First-principles data

According to RPBE, AuCu II (remark: on (1 1 10)) has an EDL capacitance calculated with the RPBE functional of 14.8 μF/cm² and a DFT-RPBE potential of zero charge (pzc) of 0.05 V.
According to RPBE, triclinic Ag19Cu21 [P1, triclinic] (remark: on (001)) has an EDL capacitance calculated with the RPBE functional of 18.4 μF/cm² and a DFT-RPBE potential of zero charge (pzc) of -0.36 V.
According to RPBE, AgGa [Pnma] (remark: on (010)) has an EDL capacitance calculated with the RPBE functional of 15.3 μF/cm² and a DFT-RPBE potential of zero charge (pzc) of -0.71 V.
According to RPBE, cubic Sn3Ni20B6 [Fm-3m, cubic] (remark: on (111)) has an EDL capacitance calculated with the RPBE functional of 16.7 μF/cm² and a DFT-RPBE potential of zero charge (pzc) of -0.11 V.